Simulation summary

rutile SnO₂, Cd_Sn, charge 0, spin 1, about D2h symmetry, nucleus: Sn with 6 O at 2.04 to 2.07 Å, 2.04 Å from the atom with the most spin, mean of 2 alike by DD-PBE0 on HSE06 geometries => ∫(ρ↑ − ρ↓) dV over the atom's Voronoi cell -0.005 electrons
intermediate in the aqueous cleavage of the Si-Br bond of Si(SiH3)3-Br (a cluster model of silicon after a halogen's etch) by F⁻, 4 further explicit waters, etchant at 1 mol/L, associative path; at this point: adduct by B3LYP-D4/C-PCM => d(Si–Br) for the bond to the leaving group 2.945 Å, Si–F bond distance (new bond) 1.716 Å, angle subtended at the central atom by the added group and the leaving group 179 degrees
gas-phase reaction MoCl4(NCMe)2 + H2 → MoHCl3(NCMe)2 + HCl, NCMe: acetonitrile by transition-state theory on PBE0-D3(BJ) (remark: not checked against measurements; oxidative addition wasn't searched) => log10 of the pseudo-first-order rate coefficient (s⁻¹) at 200 °C under 100 Pa of the co-reactant -9.5, log10 of the pseudo-first-order rate coefficient (s⁻¹) at 300 °C under 100 Pa of the co-reactant -7.0, log10 of the pseudo-first-order rate coefficient (s⁻¹) at 400 °C under 100 Pa of the co-reactant -5.3
zinc-blende SiGe (space group F-43m), Co on Si's site, an ordered alloy, charge -2, spin 3/2, about Td symmetry, nucleus: Co with 4 Ge at 2.36 Å, part of the defect and with the most spin by HSE06 (remark: transition-metal guests' couplings missed their lab check; the orbital term is left out, and may be large) => smallest-magnitude principal value of the ⁵⁹Co hyperfine tensor -62.2 MHz, intermediate-magnitude principal value of the ⁵⁹Co hyperfine tensor -62.2 MHz, principal value of A(⁵⁹Co) with the largest absolute value -62.2 MHz, core-polarization contribution to the isotropic hyperfine coupling of ⁵⁹Co -189 MHz
HCOOH* dissociation into HCO* and OH* on I-precovered Mo(321) (5.4 I/nm²), in-plane cell area 1.11 nm² by harmonic transition-state theory on RPBE//rev-vdW-DF2 (remark: the layer rearranges into a higher form than its reference, and a lower one may exist; any barrier to entering the layer is left out) => log10 of the reactive sticking coefficient at 300 °C, neglecting site blocking by the layer -15.8
amorphous GaZnO_x (Ga/Zn = 2/1), O atom (bonded to 1 Ga and 2 Zn at 1.80 to 1.97 Å), defect-free quenched configuration #3 by LAK on r2SCAN geometries (remark: such values missed their lab check; a learned potential made the glass) => ¹⁷O quadrupolar coupling constant C_Q 5.30 MHz
single niobium atom on free-standing monolayer 1H-MoS₂ with O in place of both S atoms of one column by RPBE on r2SCAN+rVV10 geometries (remark: not checked against measurements; a trap on the path costs more to leave) => through-plane migration barrier across the sheet from the landing site 2.22 eV
TiN(111) with a full monolayer of NH in the next-layer N positions, reaction N-H* + TiBr4 → N-TiBr3* + HBr (first ligand exchange), A = 0.93 nm² per surface cell by r2SCAN+rVV10 (remark: this method missed its lab check on barriers; a higher saddle may lie on the way; a lower path may exist; the path ends above the lowest product, and the step's own rise may be far lower) => overall activation energy, largest rise from any state to a later one, with desorption included 1.10 eV